| compound | case | method | remark | result |
|---|---|---|---|---|
| the aqueous cleavage of the Si-N bond of Si(NHSiH3)2(NH2)-NHSiH3 (a cluster model of silicon nitride) by acid hydrolysis with H3O⁺ | 3 further explicit waters, etchant at 1 mol/L, associative path | ωB97M-V/SMD//B3LYP-D4 | this method missed its lab check | electronic energy of the fourth intermediate relative to the separated reactants (adduct) -111.5 kJ/mol |
| aqueous-phase scission of the Si-N linkage of the cluster Si(NH2)F2-N(SiH3)2 (model for Si3N4) by HO2⁻, keeping the anion's O-O bond unbroken | 3 further explicit waters, etchant at 1 mol/L, associative path | ωB97M-V/SMD//B3LYP-D4 | this method missed its lab check | electronic energy of the fourth intermediate relative to the separated reactants (adduct) -142.1 kJ/mol; electronic energy of the fifth transition state relative to the separated reactants (H transfer) -83.4 kJ/mol; electronic energy of the fifth intermediate relative to the separated reactants (adduct) -101.4 kJ/mol; electronic energy of the sixth transition state relative to the separated reactants (Si-N breaks) -80.3 kJ/mol; electronic energy of the product complex relative to the separated reactants -137.8 kJ/mol |